crystal	system	method	remark	result
W (110), bare	reaction [C4H9S]* + Ta(NtBu)(NMe2)3 → NMe2* + [C4H9S]Ta(NtBu)(NMe2)2 (Ta(NtBu)(NMe2)3 = (tert-butylimido)tris(dimethylamido)tantalum) at a full inhibitor layer of butanethiol (bound by BuSH → C4H9S* + ½ H2; 6.1 per nm²), less one molecule per cell,, 1.48 nm² supercell	optB88-vdW//r2SCAN+rVV10	not checked against measurements; from a constrained structure, not a true saddle; the reference layer relaxed to a lower form	transition-state energy relative to the separated reactants 5.29 eV; activation energy from the adsorbed state 6.26 eV
bare TiN(100) slab	reaction Mo(CO)6 → Mo(CO)5* + CO* at a full inhibitor layer of butylamine (bound by BuNH2 → C4H10N* + ½ H2; 5.6 per nm²), 1.78 nm² supercell	optB88-vdW//r2SCAN+rVV10	not checked against measurements; from a constrained structure, not a true saddle	transition-state energy relative to the separated reactants 3.76 eV; transition-state energy difference between the inhibited and uninhibited surfaces (inhibited − uninhibited, each at its best site) 4.58 eV
Mo (110), bare	reaction [C4H9O3P]H* + MoF6 → [C4H9O3P]MoF5* + HF at a full inhibitor layer of butylphosphonic acid (bound by BuPO3H2 → PC4H10O3* + ½ H2; 5.9 per nm²), less one molecule per cell,, 1.54 nm² supercell	r2SCAN+rVV10	not checked against measurements; from a constrained structure, not a true saddle; the reference layer relaxed to a lower form; the top may be a constrained point on the way into the layer	transition-state energy relative to the separated reactants -1.08 eV
wurtzite CoO(0001) with 5.7 bridging OH per nm² (a model of cobalt's native oxide)	reaction Mo(cht)(CO)3 → C10H7MoO3* + H* (by C-H scission, and then H2O leaves to the gas, taking the surface's OH with it; Mo(cht)(CO)3 = tricarbonyl(cycloheptatriene)molybdenum), 1.40 nm² cell	rev-vdW-DF2//r2SCAN+rVV10	r2SCAN+rVV10 missed its lab check on barriers; a lower path may exist; this method nearly closes the oxide's gap	transition-state energy relative to the separated reactants 0.33 eV
Ru (0001), bare	reaction [C4H9S]* + AlH3(NMe3) → H* + [C4H9S]AlH2(NMe3) (AlH3(NMe3) = trihydrido(trimethylamine)aluminium) at a full inhibitor layer of butanethiol (bound by BuSH → C4H9S* + ½ H2; 5.7 per nm²), 1.57 nm² supercell	rev-vdW-DF2//r2SCAN+rVV10	not checked against measurements; from a constrained structure, not a true saddle; other bonds change too; the top may be a constrained point on the way into the layer	transition-state energy relative to the separated reactants 2.23 eV
Cu (111), bare	reaction HfCp(NMe2)3 → C11H22HfN3* + H* (by C-H scission; HfCp(NMe2)3 = (cyclopentadienyl)tris(dimethylamido)hafnium) at a full inhibitor layer of butanoic acid (bound by nPrCOOH → C4H7O2* + ½ H2; 6.1 per nm²), less one molecule per cell,, 1.48 nm² supercell	rev-vdW-DF2//r2SCAN+rVV10	not checked against measurements; a higher saddle may lie on the way; an unconfirmed saddle; the inhibitors move aside, over an unknown barrier	transition-state energy relative to the separated reactants 2.60 eV; activation energy from the adsorbed state 3.12 eV; transition-state energy difference between the inhibited and uninhibited surfaces (inhibited − uninhibited, each at its best site) 2.94 eV
amorphous MoO₃ with 4.1 OH/nm² (model of the native oxide on Mo)	reaction Ru(tmm)(CO)3 → Ru(tmm)(CO)2* + CO (Ru(tmm)(CO)3 = tricarbonyl(trimethylenemethane)ruthenium) at a full inhibitor layer of pyridine (bound by pyridine → C5H4N* + H*; 2.0 per nm²), 1.46 nm² supercell	r2SCAN+rVV10	not checked against measurements; its electronic state is in doubt; one patch of a glass that a learned potential made	transition-state energy relative to the separated reactants 0.91 eV; transition-state energy difference between the inhibited and uninhibited surfaces (inhibited − uninhibited, each at its best site) 0.12 eV; ΔE, separated reactants → separated products 0.97 eV
model Ru native oxide: disordered RuO₂ overlayer on Ru(0001), 3.8 OH per nm²	reaction O-H* + HfCpCl3 → O-Hf(C5H5)Cl2* + HCl (HfCpCl3 = trichloro(cyclopentadienyl)hafnium), 1.57 nm² supercell	r2SCAN+rVV10	this method missed its lab check on barriers; a higher saddle may lie on the way; one patch of a glass that a learned potential made; other bonds change too	transition-state energy relative to the separated reactants -0.57 eV
a-HfO₂ (6.7 OH/nm²)	reaction MoOCl4 → MoOCl3* + Cl*, 1.19 nm² supercell	rev-vdW-DF2//r2SCAN+rVV10	r2SCAN+rVV10 missed its lab check on barriers; a lower path may exist; a proton moves first, over the path's highest saddle; one patch of a glass that a learned potential made; other bonds change too	transition-state energy (relative to the separated reactants, after a proton's move) -1.41 eV
a-Al₂O₃ (7.2 OH/nm²)	reaction [C7H5O2]* + MoCl5 → Cl* + [C7H5O2]MoCl4* at a full inhibitor layer of benzoic acid (bound by PhCOOH + OH* → C7H5O2* + H2O; 4.5 per nm²), less one molecule per cell,, 1.11 nm² supercell	r2SCAN+rVV10	not checked against measurements; from a constrained structure, not a true saddle; one patch of a glass that a learned potential made; the slab has a lower form	transition-state energy relative to the separated reactants 1.38 eV; activation energy from the adsorbed state 2.14 eV
a-SiO₂ (4.1 OH/nm²)	reaction [C6H5O]* + MoCl5 → Cl* + [C6H5O]MoCl4 at a full inhibitor layer of phenol (bound by phenol + OH* → C6H5O* + H2O; 4.1 per nm²), 1.45 nm² supercell	rev-vdW-DF2//r2SCAN+rVV10	not checked against measurements; one patch of a glass that a learned potential made; the slab has a lower form	transition-state energy relative to the separated reactants 2.13 eV; activation energy from the adsorbed state 2.74 eV; reaction energy with the products still adsorbed, referenced to the separated reactants 0.33 eV; ΔE, separated reactants → separated products 0.61 eV
amorphous WO3 with 4.1 OH per nm² (a model of tungsten's native oxide)	reaction Ru(tmm)(CO)3 → Ru(tmm)(CO)2* + CO (Ru(tmm)(CO)3 = tricarbonyl(trimethylenemethane)ruthenium) at a full inhibitor layer of 3-hexyne (bound by hexyne + H* → C6H11*; 2.7 per nm²), less one molecule per cell,, 1.46 nm² cell	rev-vdW-DF2//r2SCAN+rVV10	not checked against measurements; from a constrained structure, not a true saddle; one patch of a glass that a learned potential made	transition-state energy relative to the separated reactants 1.52 eV; activation energy from the adsorbed state 2.11 eV; transition-state energy difference between the inhibited and uninhibited surfaces (inhibited − uninhibited, each at its best site) 0.46 eV
4H-SiC(0001) slab with every top-layer silicon atom terminated by one hydrogen atom	reaction Si-H* + MoF6 → Si-F* + MoHF5, 0.98 nm² supercell	optB88-vdW//r2SCAN+rVV10	r2SCAN+rVV10 missed its lab check on barriers; on the hexagonally stacked one of this polytype's two terraces	transition-state energy relative to the separated reactants 1.07 eV
Ta (110), bare	reaction Ru(EtCp)2 → C14H17Ru* + H* (by C-H scission; Ru(EtCp)2 = bis(ethylcyclopentadienyl)ruthenium), 1.23 nm² supercell	r2SCAN+rVV10	this method missed its lab check on barriers	transition-state energy relative to the separated reactants -3.69 eV
OH-terminated wurtzite ZnO(0001) with a bridging hydroxyl density of 5.6 nm⁻²	reaction [C4H9S]* + HfCl4 → Cl* + [C4H9S]HfCl3* at a full inhibitor layer of butanethiol (bound by BuSH + OH* → C4H9S* + H2O; 5.5 per nm²), 1.44 nm² supercell	HSE06-D3(BJ)//r2SCAN+rVV10	not checked against measurements; the polar slab has an unscreened field; the top may be a constrained point on the way into the layer; the top of the way in, as none of the reaction's own was located	transition-state energy relative to the separated reactants 1.72 eV
Si₀.₅Ge₀.₅(100) with Si–Ge dimers each carrying OH on the Si and H on the Ge, the OH alternating sides along the row	reaction MoO2Cl2 → MoOCl2(H)* + O* (in which the surface's Si-Ge bond parts, with what it took from the surface in brackets, with further changes of bonds), 1.22 nm² supercell	rev-vdW-DF2//r2SCAN+rVV10	r2SCAN+rVV10 missed its lab check on barriers; one random arrangement of the alloy	transition-state energy relative to the separated reactants 0.01 eV